{"compound": "Au5GaSn", "space_group": "P4/mmm", "method": "r2SCAN meta-GGA", "ρ × λ (worst axis) [×10⁻¹⁶ Ω m²]": 11.1}
{"compound": "Ti2Cr4Si3C3", "space_group": "C2/c", "method": "r2SCAN meta-GGA", "principal component of the electric field gradient at the titanium site [×10²¹ V/m²]": -1.32, "quadrupole asymmetry parameter for titanium": 0.51, "size of the Ti NMR quadrupolar coupling CQ [MHz]": 7.91, "maximum titanium nuclear quadrupole resonance (NQR) frequency [MHz]": 1.65}
{"compound": "Ag2FeO4Sc", "space_group": "P-3m1", "method": "r2SCAN+U", "mh* (ab plane) [m₀]": 2.0, "effective mass of holes in the c direction [m₀]": 7.3}
{"compound": "Cr2Rh6Pt", "space_group": "C2/m", "method": "r2SCAN meta-GGA", "density of states at the Fermi energy including spin-orbit interaction [per eV per atom]": 1.04, "atomization energy per atom with SOC [eV atom⁻¹]": 4.98}